Simulation summary

Ba₈AsP₃I₄ (R-3m) was studied in r2SCAN+rVV10, where its n(P 3p) per atom summed over filled states equals 5.0, its mean energy of the filled phosphorus 3p states measured from the valence band edge equals -0.33 eV, its n(I 5p) per atom summed over filled states equals 5.7 and its mean energy of the filled iodine 5p states measured from the valence band edge equals -3.47 eV.